Computed values

r2SCAN+rVV10 + transition-state theory with a kT/h prefactor run on non-defect Zr-O bond near the interface of a-Al2O3 covered by a-ZrO2, 1.3 Å into the amorphous ZrO2 from interface 1, total charge 0, reaction: Zr-O + H2 → Zr-H + H-O (remark: one path at one site in one model; not checked against measurements) finished: log10 of the ZPE-corrected forward rate constant in s⁻¹ at 125 °C = 9.4, log10 of the ZPE-corrected forward rate constant in s⁻¹ at 400 °C = 11.1, log10 of the ZPE-corrected reverse rate constant in s⁻¹ at 125 °C = 4.8, log10 of the ZPE-corrected reverse rate constant in s⁻¹ at 400 °C = 8.4
HISS + transition-state theory with a kT/h prefactor run on a regular O atom near the interface of amorphous Al2O3 on SnO(001), 2.7 Å into the amorphous Al2O3 from interface 1, total charge +1, reaction: O-H → H on another O, sought towards the channel's middle (remark: one path at one site in one model; not checked against measurements) finished: log10 of the ZPE-corrected forward rate constant in s⁻¹ at 125 °C = 3.8, log10 of the ZPE-corrected forward rate constant in s⁻¹ at 400 °C = 7.7, log10 of the ZPE-corrected reverse rate constant in s⁻¹ at 125 °C = -15.2, log10 of the ZPE-corrected reverse rate constant in s⁻¹ at 400 °C = -3.5
RPBE + transition-state theory with a kT/h prefactor run on unbroken Si–Si bond near the interface of SiO2 with relaxed Si0.25Ge0.75(001), 0.7 Å into the Si0.25Ge0.75 from interface 2, total charge 0, reaction: Si-Si + H2O → Si-OH + H-Si (remark: one path at one site in one model; the bonds that change differ from those named; the reactants have a lower arrangement; not checked against measurements) finished: log10 of the ZPE-corrected forward rate constant in s⁻¹ at 125 °C = -6.0, log10 of the ZPE-corrected forward rate constant in s⁻¹ at 400 °C = 2.0
r2SCAN + transition-state theory with a kT/h prefactor run on a Ga dangling bond (backed by three N) near the interface of Al2O3 on Al0.25Ga0.75N(0001), 0.9 Å into the Al0.25Ga0.75N from interface 1, the Ga face, (0001), of Al0.25Ga0.75N against Al2O3, total charge 0, reaction: Ga-H → bare Ga + H on a nearby anion (remark: one path at one site in one model; not checked against measurements) finished: log10 of the ZPE-corrected forward rate constant in s⁻¹ at 125 °C = -16.5, log10 of the ZPE-corrected forward rate constant in s⁻¹ at 400 °C = -4.3, log10 of the ZPE-corrected reverse rate constant in s⁻¹ at 125 °C = 6.2, log10 of the ZPE-corrected reverse rate constant in s⁻¹ at 400 °C = 9.2
HSE06 + transition-state theory with a kT/h prefactor run on unsaturated bond on a Si atom bonded to three O atoms, close to the interface of SiO2 on Si0.75Ge0.25(110) strained to match Si, 4.3 Å into the amorphous SiO2 from interface 2, total charge 0, reaction: Si-H + HCl → Si-Cl + H2 (remark: one path at one site in one model; an end point may not be fully relaxed; the reactants have a lower arrangement; not checked against measurements) finished: log10 of the ZPE-corrected forward rate constant in s⁻¹ at 125 °C = 1.1, log10 of the ZPE-corrected forward rate constant in s⁻¹ at 400 °C = 6.2
r2SCAN + transition-state theory with a kT/h prefactor run on a regular Al-O bond near the interface of Al2O3 on 4H-SiC(0001), 1.3 Å into the amorphous Al2O3 from interface 1, the Si face, (0001), of 4H-SiC against Al2O3, total charge 0, reaction: Al-O + H2 → Al-H + H-O (remark: one path at one site in one model; the bonds that change differ from those named; not checked against measurements) finished: log10 of the ZPE-corrected forward rate constant in s⁻¹ at 125 °C = -1.4, log10 of the ZPE-corrected forward rate constant in s⁻¹ at 400 °C = 4.7, log10 of the ZPE-corrected reverse rate constant in s⁻¹ at 125 °C = 10.5, log10 of the ZPE-corrected reverse rate constant in s⁻¹ at 400 °C = 11.7
r2SCAN+rVV10 + transition-state theory with a kT/h prefactor run on normal C-C bond near the interface between SiO2 and the polar faces of 4H-SiC (model 4), 1.1 Å into the 4H-SiC from interface 1, the Si face, (0001), of 4H-SiC against SiO2, total charge 0, reaction: C-C + H2S → C-SH + H-C (remark: one path at one site in one model; an end point may not be fully relaxed; more than one step, with one saddle converged; not checked against measurements) finished: log10 of the ZPE-corrected forward rate constant in s⁻¹ at 125 °C = -24.4, log10 of the ZPE-corrected forward rate constant in s⁻¹ at 400 °C = -8.9
RPBE + transition-state theory with a kT/h prefactor run on O vacancy close to the interface of a HfO2/SiO2 gate stack on Si0.75Ge0.25(001) biaxially strained to match Si, 0.7 Å into the amorphous SiO2 from interface 1, the upper (001) face of Si0.75Ge0.25 against SiO2, total charge 0, reaction: Si-Si + H2O → Si-OH + H-Si (remark: one path at one site in one model; not checked against measurements) finished: log10 of the ZPE-corrected forward rate constant in s⁻¹ at 125 °C = 7.2, log10 of the ZPE-corrected forward rate constant in s⁻¹ at 400 °C = 9.8, log10 of the ZPE-corrected reverse rate constant in s⁻¹ at 125 °C = -11.2, log10 of the ZPE-corrected reverse rate constant in s⁻¹ at 400 °C = -1.1